DFT results

interstitial N at the Σ5 (310)[001] symmetric tilt grain boundary in bcc Mo, uniaxial tensile strain along the GB normal at 0 K with fixed transverse dimensions, one nitrogen atom per 0.31 nm² of GB, bicrystal of 52 sites, 5.2 Å wide at its narrowest, 13 Å between GBs
functional: RPBE
remark: not checked against measurements; the boundary with N gave way in part first, so it may depend much on the loading steps; too small to tell from the scatter between runs
change in ideal tensile strength (ITS) with respect to the undoped grain boundary: -8.8 %

Σ = 5 (310) symmetric tilt boundary about [001] in fcc copper decorated with substitutional scandium, uniaxial tensile strain along the GB normal at 0 K with fixed transverse dimensions, one scandium atom per 0.20 nm² of GB, bicrystal of 40 sites, 3.6 Å wide at its narrowest, 12 Å between GBs
functional: DFT (r2SCAN)
remark: not checked against measurements; too small to tell from the scatter between runs
change in ideal tensile strength (ITS) with respect to the undoped grain boundary: 6.8 %